First-principles data

bare monoclinic HfO2(001), surface Hf atom (bonded to 6 O, and to Cl of the adsorbate; 1.2 Å below the adsorbate-free surface's top heavy atom) beside intact adsorbed TaCl5, coverage 0.95 per nm² by HSE06 ΔSCF on r2SCAN+rVV10 geometries (remark: its lab check passed, but had no case like this; the surface is metastable, as it has a lower form; at best metastable, as a reacted form is lower; less sure for a transition metal in a compound) -> ΔBE(Hf 4f7/2) vs. the substrate peak 0.33 eV